DFT results

AgCr2O7 (silver chromium oxide) [#63]
functional: r²SCAN+U
ρ: 3.12 g cm⁻³
formation energy with respect to competing phases: 54 meV/atom

Ba2RhO4 (barium rhodium oxide) [#139]
functional: DFT (r2SCAN)
ρ: 6.86 g cm⁻³
formation energy with respect to competing phases: 10 meV/atom
atomization energy per atom: 5.13 eV per atom
total density of states (TDOS) at EF: 0.40 per eV per atom